Task: estimate the PBEsol result for K$_2$NaAlF$_6$ (space group Fm-3m).
Answer: ΔH$_f$ -3.20 eV atom⁻¹

Task: estimate the PBE+D3(BJ) result for Sc substituting for Ta in TaNbS3Se (space group P3m1) (1 in 4).
Answer: cell parameter a 3.359 Å, c 11.78 Å, ⟨d$_{NN}$⟩ (dopant site, 6-fold coordination) 2.542 Å and relative change in volume per atom 1.421 %